| formula | space group | system | functional | remark | result |
|---|---|---|---|---|---|
| ScVTe10 | Amm2 | freestanding sheet, 2 layers | LDA | doubtful | density of states within about 0.2 eV of the Fermi energy 0.404 states/eV per atom |
| Sn3SiGe4 | R3 | - | PBE | - | density of states within about 0.4 eV of the Fermi energy 0.359 states/eV per atom; excess enthalpy over a mechanical mixture of R3 Sn3Ge5 and R3 Sn3Si5 -5.380 meV per atom |